Computed values

We ran optB88-vdW on monoclinic Zn2Sn2BiP2As (space group C2) (remark: doubtful: it includes the strain energy of another functional's geometry) and found that its ΔH_mix relative to Zn2Sn2P3As (C2) and Zn2Sn2Bi3As (C2) is 36.06 meV per atom.